First-principles data

* triclinic C6H22CuN4O8 (No. 2): r2SCAN+rVV10 effective DOS Nv (T = 300 K) 1e+21 cm^-3, E(VB) − E(VB−1) in the spin channel of the valence-band maximum 0.98 eV, energy separation between the spin-up and spin-down valence-band maxima 0.49 eV
* tetragonal Cs2CdCrCl6 (No. 139): r2SCAN+U+rVV10 effective DOS Nv (T = 300 K) 2.5e+19 cm^-3, E(VB) − E(VB−1) in the spin channel of the valence-band maximum 1.18 eV, energy separation between the spin-up and spin-down valence-band maxima 2.24 eV